First-principles data

* monoclinic germanium dioxide: r2SCAN E(VB) − E(VB−1) 0.00 eV
* C11H14BrNO2 (space group P-1): r2SCAN+rVV10 E(VB) − E(VB−1) 0.00 eV
* rhombohedral thallium hexafluoroarsenate (space group R-3): r2SCAN E(VB) − E(VB−1) 1.19 eV
* rhombohedral lithium zirconium chloride (space group R-3): r2SCAN+rVV10 E(VB) − E(VB−1) 0.09 eV
* Mg2OS (space group Pmmn): r2SCAN E(VB) − E(VB−1) 0.36 eV
* monoclinic Rb3Tb2DyO6 (rubidium terbium dysprosium oxide) (space group C2/m): r2SCAN E(VB) − E(VB−1) 0.00 eV
* cubic K3OAt (space group Pm-3m): r2SCAN+rVV10 E(VB) − E(VB−1) 0.00 eV
* monoclinic Cs3NdPm2S6 (cesium neodymium promethium sulfide) (space group C2/m): r2SCAN+rVV10 E(VB) − E(VB−1) 0.00 eV
* MgGaAs (space group C2): r2SCAN E(VB) − E(VB−1) 0.95 eV
* monoclinic P2Te3O11 (space group P21/c): r2SCAN E(VB) − E(VB−1) 0.00 eV
* rhombohedral TlCd2PaO6 (thallium cadmium protactinium oxide) (space group R3): r2SCAN E(VB) − E(VB−1) 0.25 eV
* monoclinic Ba5Sb8S17 (space group C2/c): r2SCAN+rVV10 E(VB) − E(VB−1) 0.00 eV
* tetragonal BaAl2Se4 (barium aluminum selenide) (space group I422): r2SCAN+rVV10 E(VB) − E(VB−1) 0.00 eV
* cubic Ca2HgPb intermetallic (space group Fm-3m): r2SCAN E(VB) − E(VB−1) 0.75 eV
* C11H12O2 (space group P-1): r2SCAN+rVV10 E(VB) − E(VB−1) 0.29 eV
* Cs6PoO6 (space group R-3): r2SCAN E(VB) − E(VB−1) 0.00 eV
* Pb5O4(SO4) (space group P21/c): r2SCAN E(VB) − E(VB−1) 0.00 eV
* tetragonal PaCs2SI5 (space group I4mm): r2SCAN+rVV10 E(VB) − E(VB−1) 0.00 eV
* rhombohedral YHI2 (space group R3m): r2SCAN+rVV10 E(VB) − E(VB−1) 0.34 eV
* monoclinic CdBe2F6 (cadmium beryllium fluoride) (space group C2/c): r2SCAN E(VB) − E(VB−1) 0.00 eV
* monoclinic Ca2NaAtO6 (space group P21/c): r2SCAN E(VB) − E(VB−1) 0.00 eV
* triclinic C26H24Cl6Ga2P2 (space group P-1): r2SCAN+rVV10 E(VB) − E(VB−1) 0.00 eV
* MgSnTeO6 (space group P-31c): r2SCAN E(VB) − E(VB−1) 0.00 eV
* rhombohedral K4Y3ScO8 (potassium yttrium scandium oxide) (space group R-3m): r2SCAN E(VB) − E(VB−1) 0.00 eV
* orthorhombic LiBaGaO3 (lithium barium gallium oxide) (space group Cmcm): r2SCAN E(VB) − E(VB−1) 0.00 eV
* NaTlMg2F6 (space group P4/mmm): r2SCAN E(VB) − E(VB−1) 1.80 eV
* tetragonal Cu2MoSe4 (copper molybdenum selenide) (space group I-42m): r2SCAN+rVV10 E(VB) − E(VB−1) 0.00 eV
* rhombohedral CdTiS3O12 (space group R3c): r2SCAN E(VB) − E(VB−1) 0.00 eV
* KTl2SbCl6 (space group R3): r2SCAN+rVV10 E(VB) − E(VB−1) 0.59 eV
* trigonal K4H3Br (space group P-3m1): r2SCAN+rVV10 E(VB) − E(VB−1) 0.15 eV
* Li2BeI4 (space group I-42m): r2SCAN+rVV10 E(VB) − E(VB−1) 0.00 eV
* rhombohedral AgScTe2 (silver scandium telluride) (space group R-3m): r2SCAN+rVV10 E(VB) − E(VB−1) 0.00 eV